First-principles data

Formula; Case; Functional; Remark; Peak energy of the proposed reaction pathway with respect to the gaseous reactant [eV]
bond-breaking step N2O* → NO* + nitrogen adatom on molybdenum (110) with a preadsorbed N(CH3)2 density of 4.5 nm⁻²; 1.12 nm² cell; optB88-vdW//rev-vdW-DF2; "the same calculation in rev-vdW-DF2 missed its lab check on clean surfaces' barriers; the layer rearranges into a higher form than its reference, and a lower one may exist; any barrier to entering the layer is left out; no saddle, as the path falls straight to the products"; -2.10
cleavage of O3* into O2* and O* on the (111) face of iridium predosed with 2.5 Me-amd per square nanometre; 1.61 nm² cell, Me-amd: N,N'-dimethylacetamidinate; r²SCAN+rVV10//rev-vdW-DF2; "the same calculation in rev-vdW-DF2 missed its lab check on clean surfaces' barriers; no saddle was found on the path"; -3.53
dissociation of adsorbed O3 into adsorbed O2 and O on Cl-precovered Rh(211) (5.6 Cl atoms per nm²); 1.07 nm² cell; r²SCAN+rVV10//rev-vdW-DF2; "the same calculation in rev-vdW-DF2 missed its lab check on clean surfaces' barriers; no saddle, as the path falls straight to the products; the slab's lower magnetic state isn't used; a reactant or product has no intact minimum"; -3.09